Computed values

formula, space group, system, method, remark, result
LiLuF4, I41/a, -, GGA-PBEsol, -, formation energy -3.72 eV/atom
HfZr3S8, #10, "2D sheet, 2 layers", HSE03, -, calculated smallest direct gap 1.783 eV; m_h* (harmonic average over directions) 0.276 m0
Sc3AsTe, #11, "(010) surface, 7.9 Å film", TM, doubtful: it includes the strain energy of another functional's geometry, surface energy 1.36 J/m2
ScCuSnS3, Cmc21, -, r²SCAN, -, length of lattice vector a 3.803 angstrom; cell length b 13.06 angstrom; unit-cell parameter c 9.856 angstrom
Mo2SSe2Te, #187, "neutral S vacancy (V_S), 36-atom cell", N12, "doubtful: the moment doesn't fit the electron count, so bands are partly filled on this k-mesh", total magnetization of the cell 0.857 μB; max. atomic spin moment m_s 0.200 μB
CaZn3Ga, I4mm, "In substituting for Ga, 1 in 5", HSE, -, substitution energy 0.32 eV
La2Pt4NiGa3, #115, "neutral Ga vacancy (V_Ga) (5-fold site), 30-atom cell", optPBE-vdW, -, electronic DOS in a window of about ±0.4 eV centered on the Fermi energy 0.640 states/eV per atom
ZrTi2PdO, I4/mcm, "neutral Zr-on-Ti antisite, 30-atom cell, from the pure elements", GGA-PBEsol, -, energy of formation 0.37 eV